Calculated properties

crystal	symmetry	system	method	strain energy [meV per atom]	applied uniaxial stress (σ > 0 for tension) [GPa]
Zn5S3Te2	C2	-3% uniaxial strain along [010]	r²SCAN	3.269	-1.473
Mg2CdZnO4	R3m	+3% uniaxial strain along [0001], other dimensions held	MACE-MPA-0 (machine-learned potential)	8.197	8.049
In3P2As	#164	-1% axial strain in the [0001] direction	GFN1-xTB (tight binding)	0.215	-0.567
CuLiAuPSe4	#82	+0.5% axial strain in the [001] direction	PBEsol	0.046	0.136